{"formula": "Pd4Zn3Al", "sg": "I4/mmm", "xc": "PBEsol", "calculated Eg [eV]": 0.00}
{"formula": "Cs2KMoBrF5", "sg": "I4mm", "case": "-3% biaxial strain in the (001) plane", "xc": "HSE06", "calculated Eg [eV]": 3.70}
{"formula": "AsCa₂ClMg₂Te₂", "sg": "Imm2", "xc": "HSE06", "calculated Eg [eV]": 2.06}
{"formula": "Mo₂SSe₇W₂", "sg": "P3m1", "xc": "r2SCAN", "calculated Eg [eV]": 0.63}